Simulation summary

At the HSE06 level, ZnScInF6 (P312) shows a calculated Eg of 4.89 eV.
At the HSE06 level, Ni3Sn(PO4)4 (Pm) shows a calculated Eg of 0.69 eV.
At the HSE06 level, MnV3(PO4)6 (P1) shows a calculated Eg of 2.08 eV.
At the HSE06 level, SrAs2 (P21/c) shows a calculated Eg of 1.08 eV.
At the r2SCAN+rVV10 level, TaSeAt (F-43m) shows a calculated Eg of 0.00 eV.
According to HSE06, C9H10 (P2_1/c) has a calculated Eg of 4.04 eV.
According to r2SCAN, Sc4CoSb (C2/c) has a calculated Eg of 0.00 eV.
At the HSE06 level, Cs3AgTe2O8 (P-3m1) shows a calculated Eg of 3.32 eV.
According to r2SCAN+rVV10, Pb2InUS6 (R3) has a calculated Eg of 1.16 eV.
According to HSE06, C12H12B2F4N4O (P2_1) has a calculated Eg of 2.87 eV.
At the r2SCAN+rVV10 level, La5Si2Sb2 (Cmce) shows a calculated Eg of 0.00 eV.
At the r2SCAN level, Zr2Cu3Ga4 (Cmce) shows a calculated Eg of 0.00 eV.
According to GW (G0W0@r2SCAN), Cu2ZnO4 (I4_1/amd) has a calculated Eg of 1.74 eV.
According to r2SCAN+rVV10, K2FeGeTe4 (I-42m) has a calculated Eg of 0.21 eV.
According to HSE06, BaBi2CuS4 (Cmcm) has a calculated Eg of 0.00 eV.
According to HSE06, Li2WSi2O7 (P-1) has a calculated Eg of 1.91 eV.
At the HSE06 level, RbLiRhF6 (P312) shows a calculated Eg of 2.27 eV.
According to HSE06, K4BiNp3S8 (R-3m) has a calculated Eg of 1.62 eV.
At the HSE06 level, titanite-type CaAlSiO4F shows a calculated Eg of 7.27 eV.
According to HSE06, Cs3Y2ScS6 (C2/m) has a calculated Eg of 2.90 eV.
At the HSE06 level, Rb2KSnF8 (P2/m) shows a calculated Eg of 4.10 eV.
According to HSE06, Ba2Pt2Ge (C2/c) has a calculated Eg of 0.00 eV.
According to HSE06, SrPdIn2Sn (I4mm) has a calculated Eg of 0.00 eV.
According to HSE06, Rb2Cr2US6 (C2/m) has a calculated Eg of 1.87 eV.